Calculations on the hydrogen–arsenic complex (H_i–As_B) in zinc-blende boron arsenide (charge +1, C3v symmetry, local vibrational mode: the 2nd highest of 2, a bend or wag of H across its bond to As, 2-fold degenerate) with DFT (r2SCAN) (remark: the cell may be too small) yield an isotope shift of the harmonic wavenumber (D in place of the defect's H) of -296.3 cm-1 and a harmonic H/D wavenumber ratio (D in place of the defect's H) of 1.360. Calculations on a surface Ti atom (bonded to 7 Si, and to 5 C of the adsorbate; 0.5 Å above the adsorbate-free surface's top heavy atom) beside reacted HfCp(NMe2)3 (split into C6H18HfN3 (on Si and Ti) and C5H5 (on Ti)) on bare C54-TiSi2(001) (coverage 0.64 per nm²) with PBEsol ΔSCF on r2SCAN+rVV10 geometries (remark: its lab check passed, but had no case like this; the thin slab distorts; the surface is metastable, as it has a lower form; its calibration, in a metal, may not carry over; other products may be lower) yield a core-level Ti 2p3/2 binding energy (from the Fermi level, calibrated to one measured line) of 454.16 eV. Calculations on the band of the O-H stretch of weakly hydrogen-bonded OH bonded to Si (mixed with the O-H stretch of OH bonded to Si; the higher in wavenumber of 2 such; one mode per cell) at the reacting site after the step O-SiMe3* + AlMe3 → O-AlMe2* + SiMe4 (earlier: SiMe3(NMe2) binds at O-H and loses NMe2 as HNMe2) on low-cristobalite SiO2(101) (single-silanol coverage: 4.9 nm⁻²) (cell area 1.6 nm²) with DFT (PBEsol) (remark: the product may have lower forms) yield a mean length of the stretching bonds of 0.977 Å. With rev-vdW-DF2//r2SCAN+rVV10, we obtain for the reaction O-H* + Y(EtCp)3 → O-Y(EtCp)2* + EtCpH (first ligand exchange) on hydroxylated bixbyite Y2O3(111) with 3.1 bridging OH/nm² (1.94 nm² surface cell) (remark: r2SCAN+rVV10 missed its lab check on barriers) a transition-state energy (relative to the separated reactants) of -0.65 eV and a reverse barrier (from the adsorbed products) of 0.59 eV. With PBEsol on HSE06 geometries, we obtain for a Si vacancy with added H (charge +1; 3.1 Å into the Si from the interface; nearest its centre are H at 0.6 Å, Si at 1.9 Å and Si at 2.1 Å) in a stack of SiO2 film on the Si(001) substrate in model 3 (remark: atoms' shifts narrowly missed their lab check; one small model of the interface; atoms move off their sites) an initial-state Si 2p binding-energy shift caused by the defect (one atom 1.9 Å from the defect's centre) of 0.83 eV, an initial-state Si 2p binding-energy shift caused by the defect (one atom 2.1 Å from the defect's centre) of 0.00 eV, an initial-state Si 2p binding-energy shift caused by the defect (one atom 2.5 Å from the defect's centre) of 0.17 eV, an initial-state Si 2p binding-energy shift caused by the defect (one atom 2.8 Å from the defect's centre) of 0.45 eV, an initial-state Si 2p binding-energy shift caused by the defect (one atom 3.3 Å from the defect's centre) of 0.35 eV and an initial-state Si 2p binding-energy shift caused by the defect (one atom 3.4 Å from the defect's centre) of 0.19 eV. With rev-vdW-DF2, we obtain for the reaction Rh(EtCp)(cod)* → Rh(EtCp)* + cod* on Rh(211) precovered with 7.9 O per nm² (1.78 nm² cell, cod: 1,5-cyclooctadiene) (remark: this method missed its lab check on clean surfaces' barriers; the layer rearranges into a higher form than its reference, and a lower one may exist; DFT didn't follow the whole path) an activation barrier from the adsorbed reactant of 1.72 eV and an energy of the transition state relative to the gas-phase reactant of 0.17 eV. With optB88-vdW//rev-vdW-DF2, we obtain for the reaction AlH3(N(CH3)3)(g) + 1/2 [NiCl2]2(g) → NiAl(s) + N(CH3)3(g) + 1/2 H2(g) + 2 HCl(g) (remark: this method missed its lab check, putting depositions too far uphill) an electronic reaction energy of -1.83 eV, a reaction free energy with each gas at 1 bar (200 °C) of -2.90 eV, a reaction free energy with each gas at 1 bar (300 °C) of -3.12 eV and a reaction free energy with each gas at 1 bar (400 °C) of -3.33 eV. Calculations on the reaction Ni(NO)* → Ni* + NO* on Ni/Si-terminated NiSi(010) (axes b < a < c) with rev-vdW-DF2 yield a Ni-N distance in the transition state (breaking bond) of 2.77 Å, a magnitude of the transition state's imaginary frequency (rigid slab) of 87 cm-1, a net Bader charge on the adsorbate in the transition state of -1.93 e and a zero-point correction to the forward barrier of -0.02 eV. With DFT (PBEsol), we obtain for Nb 4-mer on clean Si(100) reconstructed p(2×2) with buckled dimers (lowest-lying isomer found, unreacted with the support) (remark: the same calculation in r2SCAN+rVV10 missed its lab check; an atom lies within the surface; may include a change of the surface itself; the intact adatom is only metastable; a cluster fell apart in this method; the flat form isn't level) a binding energy per atom against isolated adatoms (positive if bound) of 0.35 eV. Calculations on cleavage on the (100) plane of TaN in Fm-3m (cut between atomic planes 2.20 Å apart, with Ta and N outermost on both sides) with r2SCAN+rVV10 on r2SCAN geometries (remark: not checked against measurements; in r2SCAN the structure is unstable, or nearly so, even before it's strained; r2SCAN probably overstates the clean faces' magnetism; the slab has begun to turn into another phase) yield a rigid work of separation (both faces together, unrelaxed) of 4.45 J/m². With hybrid DFT (HSE06), we obtain for interstitial H near the interface of pseudomorphic Al0.25Ga0.75As on GaAs(001) (7.0 Å into the GaAs from interface 2, bonded to 1 As + 1 Ga at charge +1, bonded to 1 Ga at charge -1) (remark: one site in one model; this method missed its lab check) an isotropic As-75 hyperfine coupling of the atom with the most spin (charge state 0) of 304.0 MHz. Calculations on the etch step (*N)3SiF + Cl(g) → (*N)2SiClF + *N• (Cl• breaking the Si-N back bond, from the Si side) on amorphous Si3N4 surface bearing 4.3 fluorine atoms and 4.3 NH groups per square nanometer (site Si initially bonded to F (1.58 Å), N (1.73 Å), N (1.77 Å) and N (1.80 Å), breaking the 1.80 Å bond, 1.16 nm² cell) with rev-vdW-DF2//r2SCAN+rVV10 (remark: not checked against measurements; one patch of a glass that a learned potential made; one site of one small amorphous model; the surface is metastable, as it has a lower form; without the halogen atom's spin-orbit coupling) yield an adsorption energy before reaction (negative if bound) of -0.63 eV. With LC-ωPBE-D3(BJ)/SMD//B3LYP-D4, we obtain for Si-Si back-bond oxidation of edge SiH(OH)-Si on an H-saturated Si10 cluster mimicking a (100) silicon face, by H2O2 and NH3 in water (3 extra waters included explicitly, relative to the preassociated etchant at 1 M, multistep oxidation path) (remark: this method missed its lab check; the change with temperature is unreliable) a log10 of the Eyring rate per bond in s⁻¹ (80 °C, 1 mol/L of preassociated etchant) of 2.2. With r2SCAN on r2SCAN+rVV10 geometries, we obtain for a C atom (in C9H24N3Zr; bonded to 3 H and C; one of 3 alike) of the adsorbed product of the step O-H* + Zr(NEtMe)4 → O-Zr(NEtMe)3* + HNEtMe on OH-terminated amorphous Ta2O5 (4.7 OH nm⁻²) (0.79 nm⁻² coverage) (remark: one small patch, and a learned potential made the glass; the surface is metastable, as it has a lower form; the product may have lower forms) a Bader charge of C (ground state) of -0.04 e, a Bader charge of C (with the core hole, counting its charge) of -1.14 e, an adsorbate's gain of Bader electrons with the core hole (which overstates the charge transfer) of 0.07 and a range of the initial-state C 1s shifts over the like atoms (highest less lowest) of 0.39 eV. With hybrid DFT (HSE06), we obtain for hydrogen interstitial close to the amorphous HfO2/amorphous Al2O3 interface (1.0 Å from interface 1 in a-Al2O3, bonded to 1 O for q = +1 and to 1 Al + 1 Hf for q = -1) (remark: one site in one model; shallow levels aren't counted) a stable charge with the Fermi level at the VBM of amorphous HfO2 of 1 e and a stable charge with the Fermi level at the CBM of amorphous HfO2 of -1 e. Calculations on an F atom (bonded to B, and to Hf of the surface; one of 2 alike) of intact adsorbed BF3 on bare m-HfO2(-111) surface (0.76 nm⁻² coverage) with PBEsol ΔSCF on r2SCAN+rVV10 geometries (remark: not checked against measurements) yield a core-level F 1s binding-energy shift (relative to F bonded to B in gaseous BF3) of -3.41 eV.